gaseous RuF(CO)4, name: tetracarbonylfluororuthenium by binary-encounter-Bethe (BEB) theory on G0W0 levels//ωB97X-D3(BJ) (remark: not checked against measurements) => total electron-impact ionization cross section at 50 eV 16.0 Å², total electron-impact ionization cross section at 70 eV 17.9 Å², total electron-impact ionization cross section at 100 eV 18.4 Å², total electron-impact ionization cross section at 200 eV 15.9 Å², total electron-impact ionization cross section at 500 eV 9.97 Å², total electron-impact ionization cross section at 1000 eV 6.22 Å²
gaseous Bi(OH), name: hydroxobismuth by binary-encounter-Bethe (BEB) theory on G0W0 levels//ωB97X-D3(BJ) (remark: not checked against measurements) => total electron-impact ionization cross section at 50 eV 7.07 Å², total electron-impact ionization cross section at 70 eV 7.12 Å², total electron-impact ionization cross section at 100 eV 6.69 Å², total electron-impact ionization cross section at 200 eV 5.10 Å², total electron-impact ionization cross section at 500 eV 2.92 Å², total electron-impact ionization cross section at 1000 eV 1.75 Å²
gaseous IrCp(PF3), name: (cyclopentadienyl)(trifluorophosphine)iridium by binary-encounter-Bethe (BEB) theory on G0W0 levels//ωB97X-D3(BJ) (remark: not checked against measurements; a ground state's spin is unsure) => total electron-impact ionization cross section at 50 eV 23.3 Å², total electron-impact ionization cross section at 70 eV 24.9 Å², total electron-impact ionization cross section at 100 eV 24.6 Å², total electron-impact ionization cross section at 200 eV 20.2 Å², total electron-impact ionization cross section at 500 eV 12.2 Å², total electron-impact ionization cross section at 1000 eV 7.50 Å²
gaseous GeMe2(NH2), name: amidodimethylgermanium by binary-encounter-Bethe (BEB) theory on G0W0 levels//ωB97X-D3(BJ) (remark: not checked against measurements) => total electron-impact ionization cross section at 50 eV 13.0 Å², total electron-impact ionization cross section at 70 eV 13.4 Å², total electron-impact ionization cross section at 100 eV 12.8 Å², total electron-impact ionization cross section at 200 eV 9.81 Å², total electron-impact ionization cross section at 500 eV 5.62 Å², total electron-impact ionization cross section at 1000 eV 3.37 Å²
gaseous Ge(MeCp)2, name: bis(methylcyclopentadienyl)germanium by binary-encounter-Bethe (BEB) theory on G0W0 levels//ωB97X-D3(BJ) (remark: not checked against measurements) => total electron-impact ionization cross section at 50 eV 34.0 Å², total electron-impact ionization cross section at 70 eV 35.1 Å², total electron-impact ionization cross section at 100 eV 33.5 Å², total electron-impact ionization cross section at 200 eV 25.9 Å², total electron-impact ionization cross section at 500 eV 14.9 Å², total electron-impact ionization cross section at 1000 eV 8.94 Å²
gaseous GeCp2, name: bis(cyclopentadienyl)germanium by binary-encounter-Bethe (BEB) theory on G0W0 levels//ωB97X-D3(BJ) (remark: not checked against measurements) => total electron-impact ionization cross section at 50 eV 28.1 Å², total electron-impact ionization cross section at 70 eV 29.0 Å², total electron-impact ionization cross section at 100 eV 27.6 Å², total electron-impact ionization cross section at 200 eV 21.3 Å², total electron-impact ionization cross section at 500 eV 12.2 Å², total electron-impact ionization cross section at 1000 eV 7.36 Å²
gaseous SnH(NMe2)2, name: bis(dimethylamido)hydridotin by binary-encounter-Bethe (BEB) theory on G0W0 levels//ωB97X-D3(BJ) (remark: not checked against measurements) => total electron-impact ionization cross section at 50 eV 21.7 Å², total electron-impact ionization cross section at 70 eV 22.5 Å², total electron-impact ionization cross section at 100 eV 21.6 Å², total electron-impact ionization cross section at 200 eV 16.7 Å², total electron-impact ionization cross section at 500 eV 9.62 Å², total electron-impact ionization cross section at 1000 eV 5.79 Å²
gaseous AlMeEt, name: ethyl(methyl)aluminium by binary-encounter-Bethe (BEB) theory on G0W0 levels//ωB97X-D3(BJ) (remark: not checked against measurements) => total electron-impact ionization cross section at 50 eV 13.1 Å², total electron-impact ionization cross section at 70 eV 13.3 Å², total electron-impact ionization cross section at 100 eV 12.5 Å², total electron-impact ionization cross section at 200 eV 9.50 Å², total electron-impact ionization cross section at 500 eV 5.38 Å², total electron-impact ionization cross section at 1000 eV 3.21 Å²
gaseous Ga(NMe3), name: (trimethylamine)gallium by binary-encounter-Bethe (BEB) theory on G0W0 levels//ωB97X-D3(BJ) (remark: not checked against measurements) => total electron-impact ionization cross section at 50 eV 15.7 Å², total electron-impact ionization cross section at 70 eV 16.1 Å², total electron-impact ionization cross section at 100 eV 15.4 Å², total electron-impact ionization cross section at 200 eV 12.1 Å², total electron-impact ionization cross section at 500 eV 7.24 Å², total electron-impact ionization cross section at 1000 eV 4.47 Å²